Calculated properties

With r2SCAN, we obtain for the point defect V_Ta (q = 0) in rhombohedral TaSiC2 in R3m, No. 160 (28-atom cell, from the pure elements) a formation enthalpy of 3.39 eV. Calculations on the point defect Co_Pd in monoclinic LaPdAl11 in C2/m, No. 12 (1 in 4) with PBEsol yield a DOS near EF (about ±0.4 eV) of 0.444 states/eV per atom. With r2SCAN, we obtain for a monoclinic Fe3CoNi6(010) slab in P2_1/m, No. 11 (8.0 Å film) a DOS near EF (about ±0.2 eV) of 0.661 states/eV per atom, a spin polarization P close to the Fermi level of -61.18 % and a largest local magnetic moment (spin contribution) of 3.208 μ_B. Calculations on trigonal CaMn2As2 in P-3m1, No. 164 with r2SCAN yield a largest local magnetic moment (spin contribution) of 4.182 μ_B.